{"compound": "Na₂Sb₄O₁₁", "space_group": "R3̄c", "system": "(101̄0) plane strained biaxially by -1%", "method": "r2SCAN", "strain energy E_s [meV atom⁻¹]": 2.115, "avg. in-plane stress (+ = tension) [GPa]": -2.710}
{"compound": "ScGaAl2O6", "space_group": "R3", "method": "revPBE", "theoretical bandgap energy [eV]": 4.32}